## clean Au(111), ordered monolayer of the sulfonic acid C10H5F17O3S (R-SO3H → RSO3* + ½ H2, R = 1H,1H,2H,2H-perfluorodecyl), 2.75 molecules per nm², 1 per cell
rev-vdW-DF2 results
remark: not checked against measurements; without the herringbone reconstruction
ΔE$_{rxn}$ per molecule (vs uncoated surface + gas, negative if favourable): -0.77 eV
energy change per unit area on reaction of the gas with the uncoated surface (negative if energy is released): -2.1 eV/nm²
work function Φ of the uncoated substrate: 5.47 eV

## non-crystalline In–Ga–Zn oxide with [In]:[Ga]:[Zn] = 1:4:1, Ga atom (neighbours O at 1.83, 1.83, 1.86 and 1.92 Å; nearest metal Ga at 2.74 Å; 2.32 Å from the defect) at an O vacancy (charge +2; the missing O was bonded to 2 Ga and 1 Zn; nearest metals Ga at 2.3 Å, Zn at 2.4 Å, Ga at 2.6 Å, Ga at 3.5 Å and Ga at 3.6 Å)
r2SCAN ΔSCF results
remark: not checked against measurements; a learned potential made the glass; without the cell's charged background, about 0.2 eV higher per unit of positive charge
Ga 2p core-level shift (CLS) from the mean Ga binding energy in the pristine film: 0.39 eV

## BN (space group F$\bar{4}$3m), primary knock-on nitrogen atom, bonded to 4 B, 184-atom cell at 0 K, kicked along [-0.08 -1 -0.75], 33° from pointing at a bonded neighbour, on a line that passes 0.4 Å from the N atom 2.5 Å ahead, one trajectory after a recoil of 32.6 eV
r2SCAN molecular dynamics results
time to peak potential energy: 27.3 fs
PKA displacement at the potential energy maximum: 2.48 angstrom
minimum B–B distance reached in the cell: 1.85 angstrom
shortest B-N interatomic distance in the supercell during the trajectory: 1.08 angstrom
minimum N–N distance reached in the cell: 1.19 angstrom

## amorphous In-Ga-Zn oxide (In:Ga:Zn = 1:1:2), Zn atom (bonded to 3 O and 1 H; to 4 O without the defect; 1.66 Å from the defect) at an O vacancy holding one H (charge -1; as H on metal; the missing O was bonded to 1 In, 1 Ga and 2 Zn; nearest metals In at 2.0 Å, Zn at 2.0 Å, Zn at 2.1 Å, Ga at 2.2 Å and Zn at 3.4 Å)
LAK on r2SCAN geometries results
remark: such values missed their lab check; a learned potential made the glass; metals trap two of the electrons, and in HSE06 such forms are almost never as stable as charge +1
electric quadrupole interaction constant C_Q(⁶⁷Zn): -20.1 MHz

## Mg+Ti co-substituted rocksalt Al$_{0.75}$Sc$_{0.25}$N (cation-site fractions: 8.33% Mg, 8.33% Ti), stress-free, one quasi-random Al28Sc12Ti4Mg4N48 cell
r2SCAN+rVV10 results
cell volume normalized per cation site: 18.62 Å3

## first intermediate in the aqueous cleavage of the Si-P bond of SiH2(OH)-PH2 (a cluster model of phosphorus-doped silicon) by OH⁻ with N(CH3)4⁺, 3 further explicit waters, etchant at 1 mol/L, its parts already together, associative path; at this point: adduct
B3LYP-D4/C-PCM results
d(Si–P) for the bond to the leaving group: 2.498 angstrom

## TiAlN$_{2}$ (space group I4$_{1}$/amd), He at an interstitial site, most stable site, He taken from He gas
PBEsol on rescaled r2SCAN geometries results
remark: not checked against measurements
solution energy E$_{sol}$ excluding zero-point energy: 5.03 eV
solution energy E$_{sol}$ with r²SCAN ZPE: 5.19 eV

## CoSi (space group P213), Cl trapped at a vacancy of Si, Cl next to 7 Co and 3 Si, including the vacancy's formation, Cl taken from Cl2 gas, removed Si referred to the pure element
r2SCAN+rVV10 on rescaled r2SCAN geometries results
remark: not checked against measurements
solution energy E$_{sol}$ excluding zero-point energy: 4.61 eV
solution energy E$_{sol}$ with r²SCAN ZPE: 4.64 eV